{"compound": "cubic InAs(110)/orthorhombic LaYO₃(001) interface", "method": "r2SCAN+rVV10", "work of separation [J/m²]": 1.32, "shortest distance across [Å]": 2.16}
{"compound": "Na3CuTa2Sb2O12", "space_group": "P42/n", "method": "DFT-r2SCAN", "strain at the best match to Si(001) that keeps its symmetry [%]": 0.2, "smallest cell that fits Si(001) within 2% [Å²]": 59, "strain at the best simple match to Si(001) that keeps its symmetry [%]": 0.2, "strain at the best simple match to Si(001) [%]": 0.2}